Computed values

iridium (Ir) (#225), randomly placed S atoms on Ir sites, concentration of 5.8 per 100 host sites by LDA on PBEsol geometries (remark: not fully relaxed) -> density of states at the Fermi level 0.90 states/(eV atom)
triniobium aluminide (Nb$_{3}$Al) (#223), randomly placed Al vacancies, 25% of Al sites, equivalent to 6.2 per 100 total lattice sites by DFT (PBEsol) (remark: the lattice partly rebuilt itself on relaxing; not fully relaxed) -> density of states at the Fermi level 1.1 states/(eV atom)